Computed values

When the reaction HfCp(NMe2)3 → C11H22HfN3* + H* (by C-H scission; HfCp(NMe2)3 = (cyclopentadienyl)tris(dimethylamido)hafnium) at a full inhibitor layer of trichloro(propyl)silane (bound by Si(nPr)Cl3 → SiC3H7Cl2* + Cl*; 2.0 per nm²), less one molecule per cell, on bare Cu(111) (1.48 nm² cell) is calculated with rev-vdW-DF2//r2SCAN+rVV10 (remark: not checked against measurements; the inhibitors move aside, over an unknown barrier), the reaction energy from the separated reactants to the adsorbed products is -0.74 eV.
We ran HSE06-D3(BJ)//r2SCAN+rVV10 on the reaction [C4H12NSi]* + Ru(tmm)(CO)3 → [C4H12NSi]Ru(tmm)(CO)2* + CO (Ru(tmm)(CO)3 = tricarbonyl(trimethylenemethane)ruthenium) at a full inhibitor layer of bis(dimethylamino)dimethylsilane (bound by SiMe2(NMe2)2 + H* → SiC4H12N* + C2H7N; 1.4 per nm²) on Cu₂O(100) with a bridging OH density of 5.6 nm⁻², as a model of the native oxide on Cu (1.43 nm² cell) (remark: not checked against measurements) and found that its reaction energy from the separated reactants to the adsorbed products is 0.52 eV and its reaction energy from the separated reactants to the separated products is 0.82 eV.